Relaxed structures from a DFT study of Al on Si's site at the perfect screw dislocation in SiC (F-43m)

They can include metastable forms and reference structures, such as a clean host or a free molecule. Learned potentials proposed many of the starting structures, and made any amorphous part.

The defect in the dipole's cell (AlC288Si287, charge +1), relaxed in r2SCAN:
576
Lattice="16.3671 -15.1168 1.5399 15.8743 15.1168 -1.5401 0 0 12.3218" pbc="T T T"
Si 23.153 7.875 -0.758
C 10.641 7.187 -0.56
C 21.359 7.28 -0.604
Si 10.642 5.303 -0.511
Si 12.421 7.83 -0.458
Si 19.55 10.427 -0.465
C 14.234 4.709 -0.377
C 19.578 4.766 -0.445
Si 16.006 5.361 -0.375
C 15.999 7.246 -0.409
Si 17.776 7.895 -0.443
C 12.418 9.716 -0.429
C 17.769 9.782 -0.401
Si 14.192 10.366 -0.363
Si 14.259 2.823 -0.266
C 14.172 12.252 -0.252
Si 15.937 12.911 -0.223
Si 17.872 0.345 -0.021
Si 31.345 0.308 0.016
C 15.881 14.796 -0.03
C 10.924 -0.392 0.054
C 21.477 -0.276 0.073
Si 4.424 0.369 0.068
C 19.792 -2.8 0.335
Si 10.878 -2.28 0.299
C 4.374 2.248 0.299
Si 27.693 2.788 0.312
Si 21.579 -2.182 0.423
C 25.897 2.126 0.388
C 9.129 -2.99 0.524
Si 6.147 2.866 0.507
Si 9.096 -4.817 0.598
C 6.142 4.753 0.588
C 23.399 -5.346 0.683
Si 24.065 5.347 0.678
C 24.065 7.231 0.727
C 7.285 -5.362 0.835
Si 7.937 5.335 0.823
C 7.942 7.225 0.781
Si 25.185 -4.747 0.922
C 22.259 4.774 0.885
Si 9.737 7.823 0.936
C 25.161 -2.812 1.001
Si 22.237 2.914 0.964
Si 20.461 7.91 0.977
C 20.46 9.798 1.028
Si 5.423 -2.136 1.142
C 8.272 -0.463 1.123
C 9.805 2.143 1.08
C 11.551 4.683 1.073
Si 13.329 5.327 1.138
Si 18.678 5.39 1.106
C 13.32 7.214 1.1
C 18.678 7.274 1.079
Si 15.098 7.863 1.132
Si 11.516 10.343 1.097
C 3.65 -2.799 1.198
Si 26.955 -2.249 1.217
C 20.483 2.252 1.211
Si 11.574 2.795 1.184
C 16.906 4.739 1.174
C 15.089 9.749 1.168
Si 16.864 10.399 1.167
C 15.162 2.195 1.312
Si 16.923 2.853 1.286
C 16.837 12.285 1.281
C 26.849 -0.37 1.453
Si 1.754 0.339 1.547
Si 9.948 0.265 1.467
Si 15.223 0.308 1.521
Si 28.66 0.283 1.542
Si 20.499 0.375 1.521
C 13.474 -0.351 1.564
C 5.319 -0.257 1.576
C 18.764 -0.29 1.551
C 15.41 -12.922 1.744
Si 17.178 -12.266 1.77
C 17.086 -2.833 1.779
Si 13.518 -2.236 1.754
Si 18.851 -2.179 1.806
C 28.599 2.164 1.8
Si 3.475 2.874 1.842
C 17.154 -10.38 1.878
Si 13.578 -9.792 1.911
Si 18.931 -9.736 1.943
Si 15.346 -7.257 1.921
C 15.336 -5.37 1.887
Si 17.111 -4.722 1.891
C 11.755 -2.888 1.855
C 11.793 -10.439 1.971
C 13.567 -7.905 1.953
C 18.925 -7.848 1.973
C 20.705 -5.322 2.032
Si 11.765 -4.772 1.958
Si 8.182 -2.249 2.01
Si 9.986 -7.284 2.115
Si 20.708 -7.214 2.074
C 9.986 -5.407 2.118
C 22.507 -2.799 2.087
Si 6.999 0.443 2.108
C 7.053 2.307 2.1
Si 24.984 2.804 2.073
C 24.987 4.696 2.143
Si 22.498 -4.708 2.168
Si 23.157 7.879 2.322
Si 6.377 -4.694 2.439
C 23.184 2.328 2.405
C 8.858 4.695 2.436
C 26.105 -5.413 2.477
C 6.386 -2.794 2.537
Si 8.859 2.802 2.5
Si 21.36 5.393 2.477
C 10.636 7.203 2.522
C 21.364 7.273 2.478
Si 24.312 -2.272 2.617
C 19.579 4.764 2.636
Si 10.644 5.312 2.569
Si 12.419 7.836 2.622
Si 17.775 7.893 2.637
Si 19.548 10.421 2.615
C 27.871 -2.886 2.741
C 14.229 4.703 2.704
Si 16.003 5.357 2.705
C 15.997 7.243 2.671
C 12.411 9.724 2.651
C 17.768 9.778 2.679
Si 14.188 10.37 2.717
Si 2.729 -2.175 2.804
Si 29.639 -2.235 2.843
C 12.48 2.159 2.788
C 17.823 2.226 2.846
Si 14.251 2.816 2.815
Si 19.58 2.884 2.751
C 14.163 12.258 2.828
Al 23.024 0.507 2.931
Si 15.931 12.913 2.858
C 29.595 -0.349 3.03
C 10.732 -0.377 3.139
C 2.631 -0.292 3.055
C 16.125 -0.322 3.088
C 21.322 -0.313 3.104
Si 12.533 0.278 3.053
Si 17.867 0.339 3.058
Si 26.079 0.258 3.135
Si 31.35 0.309 3.077
Si 4.367 0.359 3.141
C 15.869 14.799 3.054
C 18.076 -12.891 3.288
Si 14.503 -12.299 3.317
C 14.419 -2.866 3.31
Si 16.179 -2.209 3.283
C 14.476 -10.413 3.428
Si 16.254 -9.763 3.427
Si 14.438 -4.752 3.419
C 19.753 -2.823 3.414
Si 10.835 -2.252 3.379
C 4.372 2.249 3.38
Si 27.699 2.797 3.405
C 19.827 -10.36 3.491
C 16.242 -7.877 3.462
Si 12.671 -7.283 3.511
Si 18.021 -7.233 3.496
C 12.666 -5.4 3.484
C 18.009 -5.347 3.458
Si 19.786 -4.708 3.526
Si 21.516 -2.162 3.483
C 24.465 -0.536 3.499
C 25.924 2.141 3.498
Si 10.898 -9.803 3.558
Si 21.607 -9.731 3.634
C 10.891 -7.923 3.609
C 21.606 -7.85 3.646
C 9.046 -2.82 3.6
Si 6.136 2.921 3.598
Si 9.065 -4.743 3.676
C 6.138 4.781 3.676
Si 23.398 -7.257 3.808
C 23.404 -5.373 3.765
Si 24.066 5.341 3.754
C 24.063 7.227 3.804
C 7.28 -5.347 3.916
Si 7.941 5.34 3.906
C 7.944 7.227 3.866
Si 25.219 -4.843 4.006
C 22.265 4.758 3.982
Si 9.739 7.818 4.039
C 25.254 -3.024 4.092
Si 22.246 2.888 4.056
Si 20.457 7.906 4.056
C 20.453 9.79 4.109
Si 5.424 -2.158 4.22
C 9.785 2.115 4.183
C 11.545 4.673 4.154
Si 13.326 5.323 4.218
Si 18.677 5.388 4.186
C 13.319 7.212 4.178
C 18.675 7.271 4.159
Si 15.097 7.862 4.211
C 15.089 9.749 4.246
Si 11.518 10.334 4.192
Si 16.865 10.401 4.245
C 3.65 -2.809 4.277
Si 27 -2.286 4.303
C 20.48 2.247 4.292
Si 11.565 2.779 4.272
C 16.905 4.738 4.254
C 15.161 2.193 4.39
Si 16.921 2.852 4.365
C 16.84 12.288 4.358
C 27.061 -0.392 4.547
C 13.471 -0.355 4.613
C 5.26 -0.292 4.633
C 18.741 -0.293 4.648
Si 1.752 0.34 4.638
Si 15.217 0.306 4.583
Si 28.75 0.28 4.628
Si 6.981 0.416 4.624
Si 20.481 0.356 4.574
Si 9.902 0.24 4.725
C 15.41 -12.922 4.821
Si 17.178 -12.268 4.848
Si 13.513 -2.24 4.822
C 11.75 -2.895 4.912
C 17.077 -2.836 4.864
Si 18.838 -2.181 4.885
C 28.622 2.164 4.881
Si 3.475 2.874 4.925
C 17.153 -10.382 4.958
Si 13.579 -9.789 4.995
Si 18.93 -9.739 5.023
C 13.567 -7.903 5.036
Si 15.345 -7.257 5.003
C 15.333 -5.371 4.97
Si 11.762 -4.777 5.027
Si 17.107 -4.724 4.972
C 11.799 -10.433 5.057
C 18.922 -7.853 5.053
C 20.697 -5.336 5.108
C 22.484 -2.834 5.133
Si 9.984 -7.288 5.177
Si 20.704 -7.223 5.152
C 9.982 -5.409 5.168
Si 22.485 -4.724 5.234
C 24.414 -0.509 5.174
C 7.043 2.238 5.159
Si 24.971 2.796 5.154
C 24.97 4.689 5.228
Si 8.175 -2.301 5.267
Si 23.154 7.872 5.402
Si 6.367 -4.709 5.527
Si 24.3 -2.335 5.505
C 23.163 2.216 5.543
C 8.849 4.687 5.516
C 26.108 -5.423 5.595
C 6.368 -2.822 5.638
C 8.265 -0.472 5.61
Si 8.839 2.794 5.579
Si 21.354 5.4 5.556
C 10.642 7.183 5.605
C 21.359 7.275 5.557
C 19.577 4.764 5.716
Si 10.642 5.3 5.652
Si 12.422 7.828 5.704
Si 17.776 7.896 5.717
C 12.42 9.714 5.733
Si 19.55 10.428 5.694
C 27.875 -2.898 5.848
Si 19.58 2.883 5.826
C 14.233 4.709 5.784
Si 16.005 5.36 5.785
C 15.998 7.246 5.751
C 17.769 9.782 5.76
Si 14.193 10.365 5.799
Si 2.734 -2.168 5.883
Si 29.639 -2.239 5.937
C 12.498 2.163 5.87
C 17.82 2.227 5.928
Si 14.259 2.823 5.895
C 14.174 12.251 5.909
Si 15.938 12.911 5.938
Si 26.043 0.234 6.033
C 29.602 -0.353 6.145
C 2.661 -0.285 6.139
C 21.377 -0.296 6.149
Si 12.618 0.279 6.132
Si 17.848 0.34 6.137
Si 23.106 0.397 6.129
C 15.883 14.797 6.132
C 10.925 -0.393 6.216
C 16.102 -0.321 6.175
Si 31.35 0.308 6.177
Si 4.424 0.369 6.229
C 18.074 -12.891 6.37
Si 14.513 -12.294 6.398
C 14.407 -2.862 6.392
Si 16.169 -2.208 6.364
C 14.482 -10.409 6.508
Si 16.257 -9.761 6.507
C 16.246 -7.875 6.543
C 18.013 -5.343 6.538
Si 14.432 -4.75 6.5
C 19.766 -2.815 6.489
Si 10.878 -2.281 6.461
Si 21.538 -2.169 6.548
C 4.374 2.248 6.46
Si 27.693 2.783 6.474
C 19.828 -10.357 6.573
Si 10.889 -9.803 6.639
Si 12.665 -7.281 6.592
Si 18.024 -7.231 6.576
C 12.656 -5.395 6.566
Si 19.792 -4.705 6.603
C 25.906 2.115 6.559
Si 21.607 -9.723 6.724
C 10.88 -7.914 6.691
C 21.608 -7.841 6.731
C 9.129 -2.991 6.685
Si 6.147 2.866 6.668
C 6.143 4.753 6.75
C 23.401 -5.351 6.843
Si 9.095 -4.818 6.759
Si 24.065 5.35 6.837
Si 23.402 -7.246 6.89
C 7.943 7.226 6.943
C 24.065 7.233 6.888
C 7.284 -5.363 6.996
Si 7.937 5.335 6.985
Si 25.191 -4.761 7.085
Si 22.25 2.922 7.119
C 22.261 4.78 7.055
Si 9.738 7.821 7.1
Si 20.46 7.913 7.135
C 25.174 -2.838 7.165
C 9.805 2.143 7.242
C 11.552 4.682 7.236
C 18.677 7.275 7.239
C 20.46 9.8 7.188
Si 5.423 -2.136 7.303
C 8.272 -0.463 7.284
Si 11.574 2.794 7.346
C 16.905 4.74 7.335
Si 13.329 5.327 7.3
Si 18.677 5.392 7.264
C 13.321 7.213 7.262
Si 15.098 7.862 7.293
C 15.089 9.748 7.33
Si 11.52 10.339 7.26
Si 16.864 10.4 7.328
C 3.65 -2.798 7.358
Si 26.963 -2.259 7.379
C 20.488 2.255 7.369
Si 16.921 2.855 7.446
C 16.837 12.285 7.442
C 15.161 2.195 7.475
C 26.868 -0.378 7.616
Si 9.948 0.265 7.629
Si 20.483 0.37 7.626
C 13.473 -0.351 7.731
C 5.319 -0.256 7.737
C 18.756 -0.292 7.719
Si 1.755 0.34 7.709
Si 15.221 0.31 7.687
Si 28.67 0.28 7.701
C 15.413 -12.922 7.904
Si 17.179 -12.266 7.931
C 17.083 -2.833 7.941
Si 13.518 -2.236 7.917
C 17.155 -10.379 8.039
C 15.335 -5.37 8.048
C 11.755 -2.889 8.018
Si 18.846 -2.18 7.96
C 28.605 2.162 7.961
Si 3.476 2.875 8.003
C 11.793 -10.442 8.133
Si 13.577 -9.793 8.072
Si 18.931 -9.735 8.104
C 13.566 -7.905 8.114
C 18.925 -7.846 8.133
Si 15.346 -7.257 8.082
Si 11.764 -4.772 8.12
Si 17.11 -4.722 8.051
Si 20.708 -7.212 8.233
C 20.706 -5.319 8.189
C 22.508 -2.794 8.23
Si 8.182 -2.249 8.171
Si 24.99 2.812 8.228
Si 9.985 -7.284 8.276
C 9.986 -5.407 8.28
Si 22.498 -4.704 8.32
Si 6.999 0.444 8.269
C 7.054 2.308 8.261
C 24.982 4.699 8.305
Si 23.157 7.885 8.482
C 26.108 -5.415 8.642
Si 6.378 -4.693 8.599
Si 23.136 0.448 8.607
C 23.176 2.313 8.612
C 8.858 4.696 8.598
Si 21.357 5.408 8.635
C 21.362 7.284 8.638
C 6.386 -2.794 8.697
Si 24.307 -2.27 8.74
Si 8.859 2.803 8.661
Si 10.644 5.313 8.731
C 10.637 7.204 8.685
C 19.579 4.771 8.794
C 15.997 7.244 8.832
Si 12.42 7.836 8.784
Si 17.775 7.893 8.798
C 12.412 9.723 8.814
C 17.768 9.778 8.84
Si 19.548 10.423 8.775
C 27.877 -2.891 8.904
Si 19.58 2.894 8.898
C 14.23 4.704 8.865
Si 16.003 5.358 8.866
Si 14.189 10.369 8.879
Si 2.729 -2.174 8.965
Si 29.643 -2.237 9.005
C 12.48 2.16 8.95
C 17.827 2.231 9.007
Si 14.251 2.817 8.978
C 14.164 12.257 8.991
Si 15.932 12.913 9.02
C 29.596 -0.35 9.194
C 2.631 -0.292 9.216
C 21.464 -0.247 9.212
Si 12.533 0.279 9.216
Si 17.876 0.347 9.217
Si 31.351 0.309 9.239
C 15.868 14.799 9.216
C 10.732 -0.376 9.301
C 16.136 -0.319 9.259
Si 26.096 0.273 9.272
Si 4.367 0.36 9.302
C 18.077 -12.89 9.449
Si 16.186 -2.207 9.447
Si 14.508 -12.299 9.477
C 14.424 -2.864 9.473
Si 10.835 -2.251 9.541
C 4.372 2.25 9.541
C 14.479 -10.411 9.589
Si 16.257 -9.76 9.588
C 16.246 -7.872 9.623
C 12.668 -5.398 9.646
C 18.017 -5.336 9.618
Si 14.441 -4.75 9.58
C 19.774 -2.798 9.567
Si 21.544 -2.149 9.629
C 24.421 -0.463 9.585
Si 27.709 2.803 9.561
C 19.828 -10.357 9.652
Si 10.898 -9.802 9.718
Si 12.672 -7.282 9.671
Si 18.025 -7.227 9.656
Si 19.797 -4.696 9.683
C 25.933 2.15 9.652
Si 21.608 -9.729 9.795
C 10.891 -7.923 9.771
C 21.607 -7.846 9.807
Si 9.066 -4.74 9.837
C 9.047 -2.819 9.761
Si 6.136 2.922 9.759
C 6.139 4.783 9.837
C 23.405 -5.364 9.923
Si 24.064 5.355 9.912
Si 23.4 -7.252 9.968
C 7.943 7.232 10.026
C 24.064 7.236 9.965
C 7.28 -5.343 10.077
C 22.261 4.782 10.137
Si 7.941 5.343 10.067
Si 25.217 -4.825 10.16
C 25.248 -2.991 10.235
Si 22.25 2.923 10.169
Si 9.737 7.826 10.197
Si 20.457 7.911 10.218
C 9.785 2.116 10.344
C 11.545 4.673 10.315
Si 18.677 5.39 10.346
C 13.319 7.212 10.34
C 18.676 7.272 10.32
C 20.453 9.793 10.271
C 3.65 -2.809 10.437
Si 5.424 -2.157 10.381
C 20.49 2.275 10.444
Si 11.564 2.78 10.433
C 16.905 4.739 10.415
Si 13.326 5.323 10.38
Si 15.098 7.862 10.373
C 15.09 9.749 10.408
Si 11.517 10.339 10.352
Si 16.866 10.401 10.407
Si 27.002 -2.284 10.458
Si 16.922 2.855 10.525
C 16.84 12.288 10.52
C 15.162 2.195 10.551
C 27.043 -0.389 10.701
Si 15.222 0.309 10.748
Si 20.525 0.413 10.668
C 13.475 -0.353 10.775
C 5.26 -0.291 10.794
C 18.805 -0.284 10.808
Si 1.752 0.34 10.8
Si 28.746 0.281 10.788
Si 6.981 0.417 10.785
Si 9.901 0.241 10.886
C 15.412 -12.922 10.982
Si 17.179 -12.267 11.009
C 17.098 -2.826 11.027
Si 13.516 -2.238 10.984
C 28.621 2.165 11.041
C 17.155 -10.38 11.119
C 15.341 -5.365 11.131
Si 17.117 -4.717 11.134
C 11.753 -2.893 11.074
Si 18.867 -2.177 11.05
Si 3.475 2.875 11.086
C 11.802 -10.429 11.217
Si 13.583 -9.785 11.155
Si 18.931 -9.736 11.184
C 13.571 -7.899 11.196
C 18.924 -7.849 11.213
Si 15.35 -7.253 11.164
Si 11.764 -4.775 11.188
Si 9.985 -7.283 11.337
Si 20.706 -7.218 11.312
C 9.984 -5.406 11.328
C 20.701 -5.328 11.267
C 22.489 -2.822 11.294
C 24.393 -0.479 11.263
C 7.043 2.239 11.319
Si 24.99 2.816 11.289
Si 22.488 -4.72 11.394
Si 8.175 -2.3 11.428
C 24.972 4.698 11.382
Si 6.367 -4.707 11.688
Si 24.294 -2.315 11.651
C 23.159 2.278 11.66
Si 8.838 2.795 11.74
C 8.849 4.689 11.676
Si 21.354 5.407 11.715
C 26.102 -5.408 11.751
C 6.368 -2.821 11.8
C 8.265 -0.471 11.771
Si 22.996 0.492 11.819
C 27.869 -2.893 12.007
Si 2.734 -2.169 12.045
C 12.498 2.164 12.03
Si 19.58 2.888 11.991
Si 29.637 -2.239 12.098
C 17.824 2.228 12.085
Si 26.043 0.263 12.19
C 29.593 -0.352 12.306
C 2.661 -0.285 12.3
C 16.12 -0.318 12.328
Si 12.617 0.28 12.292
C 18.074 -12.89 12.531
Si 16.179 -2.205 12.525
Si 14.514 -12.293 12.559
C 14.414 -2.859 12.551
C 14.484 -10.408 12.669
C 19.828 -10.356 12.734
Si 16.259 -9.759 12.668
C 16.248 -7.872 12.704
Si 18.027 -7.227 12.737
C 12.659 -5.392 12.726
C 18.021 -5.337 12.7
Si 14.436 -4.747 12.66
Si 10.893 -9.797 12.798
Si 12.668 -7.278 12.752
Si 19.801 -4.699 12.768
Si 21.607 -9.722 12.885
C 10.882 -7.91 12.851
C 21.608 -7.839 12.891
Si 23.402 -7.243 13.051
